Simulation summary

Q: What does LAK on r²SCAN geometries give for an In atom (bonded to 5 O; 3.27 Å from the defect) at interstitial H (charge -1; as H on metal; nearest metals In at 1.8 Å, Ga at 2.2 Å, Zn at 2.6 Å, Zn at 2.7 Å and Ga at 2.9 Å) in amorphous In-Ga-Zn oxide (In:Ga:Zn = 5:1:6) (remark: such values missed their lab check, which had only other elements; a learned potential made the glass; usually not the lowest form at this charge)?
A: The quadrupole coupling C_Q of ¹¹⁵In is 190 MHz.

Task: estimate the HSE06 band edges on the r²SCAN+rVV10 line-up result for a short-circuited ZrN(111)/Hf$_{0.5}$Zr$_{0.5}$O$_{2}$(001)/ZrN(111) capacitor with a polar Pca2_1 film and N-terminated electrodes (8 cation planes thick, ordered alloy, rock-salt ZrN strained to fit the film, abrupt single-domain model, polarization counted from cubic fluorite) (remark: this method missed its lab check; the electrode is strained by up to 6.7%; an electrode reconstructed).
Answer: electron barrier (interface that the polarization points away from) 1.10 eV, electron barrier (interface that the polarization points toward) 1.59 eV, hole barrier (interface that the polarization points away from) 4.70 eV and hole barrier (interface that the polarization points toward) 4.21 eV